Calculations on Si on the Al site (Si_Al) in orthorhombic SrAl2Te4 (Cccm, #66) (substitution level 1/8) with GGA-PBEsol yield a ΔE_sub of 1.7 eV. Calculations on As on the Bi site (As_Bi) in orthorhombic Bi2OS2 (Ibam, #72) (substitution level 1/12) with HSE (remark: doubtful: the cells may differ in a second way, such as a distortion that only some of them made, so their differences needn't come from the stated change) yield a ΔE_sub of 0.1 eV. Calculations on Ge on the As site (Ge_As) in cubic Ag3AsSe4 (P-43m, #215) (substitution level 1/4) with DFT-LDA (remark: doubtful: it includes the strain energy of another functional's geometry) yield a ΔE_sub of -0.9 eV. Calculations on As on the Ge site (As_Ge) (site 1 of 3) in hexagonal ordered Si0.5Ge0.5 (P-6m2, #187) (substitution level 1/24) with LAK (remark: doubtful: it includes the strain energy of another functional's geometry) yield a ΔE_sub of 0.6 eV. Calculations on P on the Te site (P_Te) (4-fold site) in orthorhombic PdTe4 (Pmna, #53) (substitution level 1/32) with r2SCAN+SOC (remark: doubtful: it includes the strain energy of another functional's geometry) yield a ΔE_sub of 0.5 eV. With HSE, we obtain for Hf on the Zr site (Hf_Zr) in rhombohedral Zr3Ag3S8 (R-3m, #166) (substitution level 1/6) (remark: doubtful: it includes the strain energy of another functional's geometry) a ΔE_sub of -0.1 eV. Calculations on Mg on the Tl site (Mg_Tl) in monoclinic TlCuPSe3 (P2_1/c, #14) (substitution level 1/8) with r²SCAN (remark: doubtful: a missing or small moment may come from starting with too little spin, or none) yield a ΔE_sub of 0.9 eV. With OFR2, we obtain for Zn on the Ga site (Zn_Ga) (site 2 of 2) in monoclinic CaGa4O7 (C2/c, #15) (substitution level 1/8) (remark: doubtful: it includes the strain energy of another functional's geometry) a ΔE_sub of 3.2 eV.